DFT results

DFT (PBEsol) predicts that α-tantalum has a density of states within about 0.2 eV of the Fermi level of 1.300 states/eV per atom, a mean Fermi velocity of 6.164 10⁵ m/s, a shear modulus (Hill average) of 73.63 GPa, a Young's modulus (Hill average) of 197.5 GPa, an elastic constant C11 of 286.9 GPa and an elastic constant C12 of 167.3 GPa. Experimentally, it has a shear modulus of 70 GPa, a Young's modulus of 186 GPa (bulk), a C11 of 267 GPa (single crystal, 300 K) and a C12 of 161 GPa (bcc, single crystal, 298 K).
DFT (PBE) predicts that GePt4Si3 in R3 (at the lattice parameters of Co4GeSi3) has a density of states within about 0.2 eV of the Fermi level of 0.248 states/eV per atom.
DFT (LDA) gives ZrCo3B2 in P6/mmm a density of states within about 0.2 eV of the Fermi level of 0.523 states/eV per atom.
DFT (PBEsol) predicts that Au5Ca in F-43m ((111)-plane biaxial strain: -3%, cell clamped out of plane) has a density of states within about 0.2 eV of the Fermi level of 0.331 states/eV per atom, an energy relative to the unstrained cell of 34.43 meV/atom and a mean in-plane stress, positive in tension of -10.47 GPa.
optB88-vdW gives MoN5W4 in P-6m2 ([0001] axis strained uniaxially by +1%) a density of states within about 0.2 eV of the Fermi level of 0.541 states/eV per atom.
LDA (VWN) gives OZr3 in P6322 (biaxially strained by +1.5% in the (10-10) plane) (remark: doubtful: the average over energy may be far from the value at the Fermi level itself, and can even change the other way) a density of states within about 0.2 eV of the Fermi level of 0.750 states/eV per atom.
DFT (LDA) gives AsNb4P3 in C2 ((001)-plane biaxial strain: -3%, cell clamped out of plane) (remark: doubtful) a density of states within about 0.2 eV of the Fermi level of 0.093 states/eV per atom and an energy relative to the unstrained cell of 50.17 meV/atom.
DFT (r2SCAN) predicts that YCd in Pm-3m has a density of states within about 0.2 eV of the Fermi level of 0.855 states/eV per atom and a mean Fermi velocity of 4.298 10⁵ m/s.